| Compound | Space group | Method | B0 [GPa] |
|---|---|---|---|
| Na3CuTe2 | Ibam | DFT (r2SCAN) | 27 |